- HfO$_2$ (space group Pca2$_1$), N$_\text{O}$-Ti$_\text{Hf}$, charge 0, spin 1/2, on the O site with 3 Hf at a mean 2.10 Å, about C1 symmetry, nucleus: O with 3 Hf at 2.11 to 2.21 Å and 1 Ti at 2.28 Å, 2.68 Å from the atom with the most spin: HSE (remark: this charge is never the stable one; the electron may be partly the host's own) a$_{iso}$(¹⁷O) -18.6 MHz, ¹⁷O anisotropic hfi parameter (A∥ − a)/2 -6.11 MHz, e²qQ/h for ¹⁷O -2.09 MHz, EFG asymmetry (V$_{xx}$ − V$_{yy}$)/V$_{zz}$ 0.31, spin-up minus spin-down electron count in the atom's Voronoi cell 0.037 electrons, s contribution to the site's PAW-sphere spin magnetisation 0.002 electrons
- theta-Al$_2$O$_3$, Hf$_\text{Al}$-V$_\text{Al}$, charge 0, spin 1, on the Al site with 4 O at a mean 1.77 Å and the Al site with 4 O at a mean 1.77 Å, about Cs symmetry, nucleus: O with 2 Al at 1.79 to 1.89 Å, with the most spin, mean of 2 alike: HSE (remark: the ground state is unsure) a$_{iso}$(¹⁷O) -26.3 MHz, ¹⁷O anisotropic hfi parameter (A∥ − a)/2 -63.8 MHz, e²qQ/h for ¹⁷O -14.3 MHz, EFG asymmetry (V$_{xx}$ − V$_{yy}$)/V$_{zz}$ 0.40, spin-up minus spin-down electron count in the atom's Voronoi cell 0.840 electrons, s contribution to the site's PAW-sphere spin magnetisation 0.013 electrons